DFT results

formula, case, functional, remark, result
a-InGaZnO (In:Ga:Zn = 1:1:2), "O atom (bonded to 2 In and 2 Zn; 2.60 Å from the defect) at an O vacancy holding one H (charge +1; as H on metal; the missing O was bonded to 2 Ga and 1 Zn; nearest metals Ga at 1.7 Å, Ga at 1.9 Å, Zn at 2.0 Å, In at 3.2 Å and Zn at 3.4 Å)", LAK on r2SCAN geometries, such values missed their lab check; a learned potential made the glass, oxygen-17 quadrupolar coupling C_Q 1.72 MHz
amorphous indium gallium oxide with an atomic In:Ga ratio of 1:5, "O atom (bonded to 3 Ga; 2.73 Å from the defect) at an O vacancy holding two H (charge +2; as one H on metal and a hydroxyl; the missing O was bonded to 3 Ga; nearest metals Ga at 2.0 Å, Ga at 2.2 Å, Ga at 2.6 Å, Ga at 3.2 Å and Ga at 3.4 Å)", HSE06 on r2SCAN geometries, such values missed their lab check; a learned potential made the glass, oxygen-17 quadrupolar coupling C_Q 5.48 MHz
amorphous Ga2O3, "O atom (bonded to 4 Ga at 1.98 to 2.15 Å), defect-free, quenched sample 2", LAK on r2SCAN geometries, "such values missed their lab check; a learned potential made the glass; the sign means little, as η is near 1", oxygen-17 quadrupolar coupling C_Q 2.43 MHz
amorphous indium zinc oxide with an atomic In:Zn ratio of 5:1, "O atom (bonded to 3 In; 3.16 Å from the defect) at an O vacancy (charge 0; the missing O was bonded to 3 In; nearest metals In at 1.9 Å, In at 2.5 Å, In at 2.5 Å, In at 3.1 Å and In at 3.3 Å)", HSE06 on r2SCAN geometries, such values missed their lab check; a learned potential made the glass; it may ionize in a larger cell, oxygen-17 quadrupolar coupling C_Q 4.24 MHz
amorphous In-Ga-Zn oxide (In:Ga:Zn = 10:1:1), "O atom (bonded to 4 In at 2.10 to 2.45 Å), defect-free, quenched sample 4", r2SCAN with semicore states, such values missed their lab check; a learned potential made the glass, oxygen-17 quadrupolar coupling C_Q 2.50 MHz
a-InGaZnO (In:Ga:Zn = 3:1:1), "O atom (bonded to 1 In and 2 Ga; 3.74 Å from the defect) at interstitial H (charge -1; as H on metal; nearest metals In at 1.8 Å, Ga at 1.9 Å, In at 2.8 Å, In at 3.0 Å and In at 3.2 Å)", HSE06 on r2SCAN geometries, such values missed their lab check; a learned potential made the glass; usually not the lowest form at this charge, oxygen-17 quadrupolar coupling C_Q 5.30 MHz
a-InGaZnO4 obtained at a quenching rate of 3 K ps⁻¹, "O atom (bonded to 1 In, 1 Ga and 2 Zn at 1.96 to 2.21 Å), defect-free, quenched sample 7", r2SCAN with semicore states, such values missed their lab check; a learned potential made the glass, oxygen-17 quadrupolar coupling C_Q -2.28 MHz
a-InGaZnO (In:Ga:Zn = 2:2:1), "O atom (bonded to 1 In and 2 Ga; 3.34 Å from the defect) at interstitial H (charge -1; as H on metal; nearest metals Ga at 1.5 Å, Ga at 2.5 Å, In at 2.6 Å, In at 3.0 Å and In at 3.1 Å)", LAK on r2SCAN geometries, such values missed their lab check; a learned potential made the glass; usually not the lowest form at this charge; includes a lasting rearrangement of the glass, oxygen-17 quadrupolar coupling C_Q 2.51 MHz
amorphous Ga-Zn oxide (Ga:Zn = 1:5), "O atom (bonded to 3 Zn; 3.15 Å from the defect) at interstitial H (charge -1; as a hydroxyl; nearest metals Ga at 2.4 Å, Zn at 2.5 Å, Zn at 2.5 Å, Zn at 2.6 Å and Zn at 3.0 Å)", HSE06 on r2SCAN geometries, "such values missed their lab check; a learned potential made the glass; it may ionize in a larger cell; metals trap two of the electrons, and in HSE06 such forms are almost never as stable as charge +1; includes a lasting rearrangement of the glass", oxygen-17 quadrupolar coupling C_Q 4.48 MHz
amorphous In-Ga oxide (In:Ga = 1:2), "O atom (bonded to 2 In and 1 Ga; 2.82 Å from the defect) at interstitial H (charge +1; as a hydroxyl; nearest metals Ga at 2.5 Å, In at 2.6 Å, In at 2.6 Å, In at 2.9 Å and In at 2.9 Å)", LAK on r2SCAN geometries, such values missed their lab check; a learned potential made the glass; includes a lasting rearrangement of the glass, oxygen-17 quadrupolar coupling C_Q 3.86 MHz
a-InGaZnO (In:Ga:Zn = 4:2:3), "O atom (bonded to 1 In, 1 Ga and 1 Zn; 3.47 Å from the defect) at an O vacancy (charge 0; the missing O was bonded to 2 In and 2 Zn; nearest metals In at 2.1 Å, Zn at 2.1 Å, Zn at 2.6 Å, In at 3.2 Å and In at 3.5 Å)", r²SCAN, such values missed their lab check; a learned potential made the glass; it may ionize in a larger cell; includes a lasting rearrangement of the glass, oxygen-17 quadrupolar coupling C_Q 4.80 MHz; ηQ 0.20
a-InGaZnO (In:Ga:Zn = 4:1:1), "O atom (neighbours Ga at 1.80 Å (which has 4 O), Ga at 1.92 Å (5 O), In at 2.11 Å (5 O); 3.92 Å from the defect) at interstitial H (charge -1; as H on metal; nearest metals In at 1.8 Å, Zn at 2.1 Å, In at 2.6 Å, Zn at 2.8 Å and In at 3.0 Å)", LAK on r2SCAN geometries, "such values missed their lab check; a learned potential made the glass; usually not the lowest form at this charge; the sign means little, as η is near 1", oxygen-17 quadrupolar coupling C_Q 4.51 MHz; ηQ 0.97
In2O3 in the amorphous phase, "O atom (bonded to 4 In at 2.09 to 2.23 Å), defect-free, quenched sample 4", r²SCAN, "such values missed their lab check; a learned potential made the glass; the sign means little, as η is near 1", oxygen-17 quadrupolar coupling C_Q 0.89 MHz; ηQ 0.90
amorphous indium gallium oxide with an atomic In:Ga ratio of 3:1, "O atom (bonded to 2 In and 1 Ga; 3.64 Å from the defect) at an O vacancy holding two H (charge 0; as two H on metals; the missing O was bonded to 3 In; nearest metals In at 1.9 Å, In at 2.1 Å, In at 2.1 Å, In at 3.7 Å and In at 3.7 Å)", r²SCAN, such values missed their lab check; a learned potential made the glass, oxygen-17 quadrupolar coupling C_Q 5.20 MHz; ηQ 0.55
a-InGaZnO (In:Ga:Zn = 3:1:2), "O atom (bonded to 3 In and 1 Zn at 2.02 to 2.26 Å) (the 3rd highest in coupling of 3 such), defect-free, quenched sample 4", r²SCAN, such values missed their lab check; a learned potential made the glass, oxygen-17 quadrupolar coupling C_Q -2.10 MHz; ηQ 0.38
a-InGaZnO (In:Ga:Zn = 2:1:1), "O atom (bonded to 2 In and 2 Zn; 3.21 Å from the defect) at interstitial H (charge -1; as H on metal; nearest metals Zn at 1.7 Å, In at 2.0 Å, Ga at 2.7 Å, In at 3.2 Å and In at 3.3 Å)", r²SCAN, such values missed their lab check; a learned potential made the glass; usually not the lowest form at this charge, oxygen-17 quadrupolar coupling C_Q -1.80 MHz; ηQ 0.43